First-principles data

* In-Ga-O in the amorphous phase (In:Ga at. ratio 1:1), In atom (bonded to 4 O; to 5 O without the defect; 2.51 Å from the defect) at an O vacancy holding one H (charge +1; as H on metal; the missing O was bonded to 4 In; nearest metals In at 2.2 Å, In at 2.3 Å, In at 2.4 Å, In at 2.5 Å and In at 3.7 Å): LAK on r²SCAN geometries (remark: such values missed their lab check, which had only other elements; a learned potential made the glass) QCC C_Q for In-115 365 MHz
* amorphous InGaZnO4 (cooled at 270 K/ps), In atom (with a share of the trapped electrons; neighbours O at 2.10, 2.19, 2.19 and 2.20 Å; nearest metal In at 2.80 Å; 3.04 Å from the defect) at interstitial H (charge -1; as a hydroxyl; nearest metals Zn at 2.5 Å, In at 2.7 Å, Ga at 2.9 Å, In at 3.0 Å and In at 3.0 Å): HSE06 on r²SCAN geometries (remark: such values missed their lab check, which had only other elements; a learned potential made the glass; it may ionize in a larger cell; metals trap two of the electrons, and in HSE06 such forms are almost never as stable as charge +1) QCC C_Q for In-115 274 MHz, quadrupole asymmetry parameter η 0.73
* non-crystalline In–Ga–Zn oxide with [In]:[Ga]:[Zn] = 10:1:1, In atom (neighbours O at 2.08, 2.11, 2.14, 2.14 and 2.20 Å; nearest metal In at 3.15 Å; 2.43 Å from the defect) at an O vacancy (charge +2; the missing O was bonded to 4 In; nearest metals In at 2.3 Å, In at 2.4 Å, In at 2.4 Å, In at 2.8 Å and In at 3.4 Å): HSE06 on r²SCAN geometries (remark: such values missed their lab check, which had only other elements; a learned potential made the glass) QCC C_Q for In-115 158 MHz, quadrupole asymmetry parameter η 0.32
* amorphous In-Ga-Zn oxide (In:Ga:Zn = 2:2:1), In atom (bonded to 6 O; 2.68 Å from the defect) at interstitial H (charge +1; as a hydroxyl; nearest metals In at 2.6 Å, Ga at 2.6 Å, In at 2.7 Å, Ga at 2.7 Å and Ga at 3.0 Å): HSE06 on r²SCAN geometries (remark: such values missed their lab check, which had only other elements; a learned potential made the glass; the sign means little, as η is near 1) QCC C_Q for In-115 -166 MHz